DFT results

According to GGA-PBEsol, diffusion of interstitial K in Ge (path: the lowest for long-range travel, charge +1) (remark: the same calculation in r2SCAN missed its lab check) has a migration volume (positive if pressure raises the barrier) of 4.4 Å³, a slope of the migration barrier with tensile biaxial strain in the (001) plane of -22 meV/%, a slope of the migration barrier with tensile strain under uniaxial stress along [110] (minimum over orientations) of -67 meV/% and a slope of the migration barrier with tensile strain under uniaxial stress along [110] (maximum over orientations) of 46 meV/%.
According to r2SCAN meta-GGA, Zn/Zr co-substituted wurtzite AlN with cation-site fractions of 8.33% Zn and 8.33% Zr ((0001)-oriented film at +2% biaxial strain, single Al40Zn4Zr4N48 special quasirandom structure) (remark: not checked against measurements) has a lattice constant a of 3.232 Å and a lattice constant c of 4.946 Å.
According to ωB97M-V//ωB97X-D3(BJ), gaseous AlCl2(AsH3)⁻ (in loosely held pieces, anion of: (arsine)dichloroaluminium) has a ground-state spin multiplicity of 1.
At the LC-ωPBE-D3(BJ)/SMD//B3LYP-D4 level, the aqueous oxidation of the Ge-Si bond of GeH-Si at a corner of a ten-atom cage cut from silicon and capped with H, as on a (111) face, with Si elsewhere (a cluster model of SiGe) by HO2⁻ (3 additional explicit water molecules, 1 M etchant, stepwise oxidation) (remark: this method missed its lab check) shows a Gibbs energy of the reactant complex relative to the separated reactants (25 °C) of 30.0 kJ/mol, a Gibbs energy of the first transition state relative to the separated reactants (Si-O forms, 25 °C) of 46.8 kJ/mol, a Gibbs energy of the intermediate relative to the separated reactants (with the bond whole, 25 °C) of 27.7 kJ/mol, a Gibbs energy of the second transition state relative to the separated reactants (Ge-O forms, Ge-Si breaks and O-O breaks, 25 °C) of 79.7 kJ/mol and a Gibbs energy of the product complex relative to the separated reactants (25 °C) of -373.4 kJ/mol.
According to r2SCAN meta-GGA, an O atom (bonded to 1 In, 1 Ga and 1 Zn at 1.82 to 2.15 Å) in amorphous In-Ga-Zn-O (In:Ga:Zn = 2:1:1) (defect-free quenched configuration #1) (remark: such values missed their lab check; a learned potential made the glass) has a quadrupole coupling C_Q of ¹⁷O of 3.75 MHz and a field-gradient asymmetry η of 0.66.
According to r2SCAN+rVV10, the etch step CF4(g) → CF3 (on 1 O) + F (on 1 Ga and 1 Zn) (CF4 breaking its C-F bond) on clean a-InGaZnO4 surface (simulation box with 1.16 nm² in-plane area) (remark: not checked against measurements; one patch of a glass that a learned potential made) has an activation barrier (from the adsorbed state) of 2.14 eV, a transition-state energy (relative to the separated reactants) of 1.70 eV, a reverse barrier of 3.43 eV and an overall barrier (largest rise from any state to a later one) of 2.14 eV.
According to transition-state theory on r2SCAN+rVV10, the reaction C4H7O* + H2 → butanal + H* at a full inhibitor layer of butanal (bound by butanal → C4H7O* + ½ H2; 4.0 per nm²) on W (110), bare (at a gas pressure of 10 Pa, in a 1.48 nm² simulation cell) (remark: this method missed its lab check on layers' densities and losses; a lower path may exist; the saddle may be that of another motion) has a Arrhenius activation energy of the reaction from the adsorbed state (250 °C) of 1.14 eV, a log10 of the prefactor of the reaction from the adsorbed state in s⁻¹ (250 °C) of 11.1, a log10 of the rate constant of the reaction from the adsorbed state in s⁻¹ (250 °C) of 0.1, a log10 of the reverse rate constant in s⁻¹ (250 °C) of -6.3 and a log10 of the reaction probability per collision (250 °C) of -13.3.
According to harmonic transition-state theory on RPBE//rev-vdW-DF2, CH3OH(a) → CH3(a) + OH(a) on the molybdenum (110) surface (remark: a lower path, on which other bonds change too, may exist) has a log10 of the forward rate constant in s⁻¹ (200 °C) of 1.1, a log10 of the forward rate constant in s⁻¹ (300 °C) of 3.3, a log10 of the forward rate constant in s⁻¹ (400 °C) of 4.8, a log10 of the backward rate constant in s⁻¹ (300 °C, per site at unit coverages) of -10.4 and a log10 of the reaction probability per collision from the gas (300 °C) of -10.8.
At the r2SCAN-D4/SMD//B3LYP-D4 level, aqueous-phase rupture of the Si–O linkage in SiF3-OSi(OH)3, a cluster mimicking SiO2, by HF2⁻ in the presence of NH4⁺ (with 3 extra water molecules treated explicitly, 1 mol L⁻¹ preassembled etchant, via an associative pathway) (remark: this method missed its lab check) shows a Gibbs energy of the reactant complex relative to the separated reactants (25 °C) of 0.3 kJ/mol, a Gibbs energy of the first transition state relative to the separated reactants (Si-F forms and H transfer, 25 °C) of 7.6 kJ/mol, a Gibbs energy of the first intermediate relative to the separated reactants (adduct, 25 °C) of -32.9 kJ/mol, a Gibbs energy of the second transition state relative to the separated reactants (Si-F forms and H transfer, 25 °C) of -12.0 kJ/mol, a Gibbs energy of the second intermediate relative to the separated reactants (adduct, 25 °C) of -36.9 kJ/mol and a Gibbs energy of the third intermediate relative to the separated reactants (adduct, 25 °C) of -41.9 kJ/mol.
According to GGA-PBEsol, a Nb substitutional on Al in B2 AlRu (remark: not checked against measurements) has a change in formation energy at a hydrostatic volume change of -1.5% of 103 meV, a change in formation energy at a hydrostatic volume change of +1.5% of -95 meV, a change in formation energy at -2% biaxial strain in the (001) plane of 166 meV, a change in formation energy at +2% biaxial strain in the (001) plane of -109 meV, a change in formation energy at -1% strain under uniaxial stress along [100] of 26 meV and a change in formation energy at +1% strain under uniaxial stress along [100] of -21 meV.
According to r2SCAN+rVV10, a C atom (in C3H9Si; bonded to 3 H and Si) of reacted SiMe3Cl (split into C3H9Si (on Ru) and Cl (on Ru)) on bare (0001)-oriented ruthenium surface (adsorbed at an areal density of 0.99/nm²) (remark: other products may be lower) has a shortest bond length C-H of 1.09 Å, a longest bond length C-H of 1.10 Å, a bond length C-Si of 1.89 Å and a height above the adsorbate-free surface's top heavy atom of 3.4 Å.
At the binary-encounter-Bethe (BEB) theory on Hartree-Fock orbitals with an ωB97M-V threshold level, gaseous GeH(NH2)3 (name: triaminogermane) (remark: not checked against measurements) shows a total electron-impact ionization cross section at 70 eV of 11.1 Å², a total electron-impact ionization cross section at 100 eV of 10.8 Å², a total electron-impact ionization cross section at 200 eV of 8.65 Å², a total electron-impact ionization cross section at 500 eV of 5.08 Å² and a total electron-impact ionization cross section at 1000 eV of 3.08 Å².
According to HSE06 hybrid DFT, interstitial Ta in zinc-blende BP in F-43m (remark: a lower state may be missing; spin-orbit coupling matters here, and is left out; less sure for a partly filled d or f shell; this method missed its lab check) has a transition level above valence band (+1/0) of 1.17 eV, a transition level below conduction band (+1/0) of 0.80 eV, a transition level above valence band (0/-1) of 1.55 eV and a transition level below conduction band (0/-1) of 0.41 eV.
At the r2SCAN+rVV10 level, RuO4 adsorbed on hydroxylated bixbyite Y2O3(111), with 3.1 bridging OH per nm² (coverage 0.52 per nm², intact) (remark: the gap nearly closes, so it's sensitive to the cell and method) shows a shortest bond from adsorbate O to surface Y of 2.41 Å, a shortest bond from adsorbate Ru to surface O of 2.09 Å, a shortest hydrogen bond (O-H···O, from the surface's H to the acceptor) of 2.18 Å and a largest change in Ru-O bond length on adsorption of 0.069 Å.
According to LAK + Boltzmann transport with a constant mean free path, Y3ReB7 in Cmcm (r2SCAN structure, axes a < c < b) (remark: not checked against measurements) has a transverse orbital magnetoresistance Δρ/ρ (averaged over three axes, with field times mean free path at 100 T nm) of 2.8 %, a transverse orbital magnetoresistance Δρ/ρ (averaged over three axes, with field times mean free path at 1000 T nm) of 77 %, a longitudinal orbital magnetoresistance Δρ/ρ (averaged over three axes, with field times mean free path at 100 T nm) of 1.4 % and a longitudinal orbital magnetoresistance Δρ/ρ (averaged over three axes, with field times mean free path at 1000 T nm) of 27 %.
At the r2SCAN+rVV10 level, t-phase HfO2 (P42/nmc) with 6.25% Sc (cation-site basis) and 1.56% compensating O vacancies (O-site basis) (coherent with the (111) plane of the polar phase at -3% biaxial strain, in its own most stable orientation, one SQS supercell (Hf30Sc2O63)) (remark: not checked against measurements; the tetragonal cell is distorted, and is tetragonal only on average) shows a mean optical permittivity of 4.59.
At the DD-RSH-CAM level, Nb on Al's site in alpha-Al2O3 in R-3c shows a distance from the Nb atom to its nearest neighbour, O (charge +2) of 1.88 Å, a displacement of the Nb atom from the lattice site (charge +2) of 0.05 Å, a distance from the Nb atom to its nearest neighbour, O (charge +1) of 1.90 Å, a displacement of the Nb atom from the lattice site (charge +1) of 0.08 Å, a distance from the Nb atom to its nearest neighbour, O (charge 0) of 2.03 Å and a displacement of the Nb atom from the lattice site (charge 0) of 0.08 Å.
According to r2SCAN+rVV10, the reaction SiMe2(nBu)(NMe2) → SiC8H21N(H)* (in which the surface's O-H bond parts, with what it took from the surface in brackets; SiMe2(nBu)(NMe2) = butyl(dimethylamino)dimethylsilane) on amorphous SiO2 with 4.1×10¹⁴ OH/cm² (1.45 nm² of surface per supercell) (remark: one patch of a glass that a learned potential made; the saddle may be that of another motion; the slab has a lower form) has a N-H distance at the transition state (a bond that the reaction forms) of 2.51 Å, a O-H distance at the transition state (a bond that the reaction breaks) of 0.97 Å and a lower bound on the transition state's imaginary frequency of 140 cm-1.
At the LAK with a full core hole on r2SCAN geometries level, an O atom (of a hydroxyl; neighbours In at 2.13 Å (which has 5 O), In at 2.16 Å (6 O); H at 0.973 Å; 0.97 Å from the defect) at interstitial H (charge +1; as a hydroxyl; nearest metals In at 2.6 Å, In at 2.7 Å, Ga at 2.9 Å, In at 3.0 Å and Ga at 3.1 Å) in amorphous In-Ga-Zn-O (In:Ga:Zn = 3:1:2) (spectral broadening 1 eV, measured ZnO peak used as the energy calibration standard) (remark: such values missed their lab check; a learned potential made the glass) shows an onset of the O K-edge absorption (where the cross-section reaches 0.25 Mb) of 533.57 eV, a centroid of the O K-edge absorption (over 528 to 548 eV) of 539.03 eV and a peak energy of the O K-edge absorption (the only peak) of 536.8 eV.
According to r2SCAN-D4//ωB97X-D3(BJ), the gas-phase dissociative ionization e⁻ + WOS → WO + S⁺ + 2 e⁻ (remark: not checked against measurements; a ground state's spin is unsure) has a thermochemical threshold energy at 0 K of 15.78 eV.
According to DFT-LDA, monoclinic (P21/c) Hf0.5Zr0.5O2 with Y on 3.12% of the cation sites, Ga on 3.12% of the cation sites and compensating vacancies on 1.56% of the O sites (stress-free, one quasi-random Hf15Zr15YGaO63 cell) (remark: not checked against measurements) has a shortest edge of the pseudocubic cell of 5.076 Å, a middle edge of the pseudocubic cell of 5.154 Å and a longest edge of the pseudocubic cell of 5.235 Å.
According to ωB97X-D3(BJ), gaseous Si(SiMe3)Cl2 (name: dichloro(trimethylsilyl)silicon) has a Si-Si distance of 2.345 Å, a Si-Cl distance (center to ligand) of 2.070 Å, a Cl-Si-Cl angle (at the central atom) of 107 degrees and a Cl-Si-Si angle (at the central atom) of 108 degrees.
At the r2SCAN+rVV10 level, SiH3Cl on a free-standing MoS2 monolayer (not dissociated, surface concentration 0.72E14 cm-2) shows a net Bader charge on the adsorbate of 0.00 e and a vacuum level shift on adsorption of -0.05 eV.
At the ωB97M-V//ωB97X-D3(BJ) level, gaseous HfF4(OH2) (name: aquatetrafluorohafnium) (remark: not checked against measurements; probably too low, as the hole spreads too widely) shows a vertical ionization energy of 13.83 eV.